crystal  case  functional  theoretical E_gap [eV]  observed
2H-carborundum  (11-20)-plane biaxial strain: +1.5%, cell clamped out of plane  DFT (PBEsol)  2.1  unstrained SiC (2H, P63mc): band gap 3.3 eV (298 K, indirect, approximate)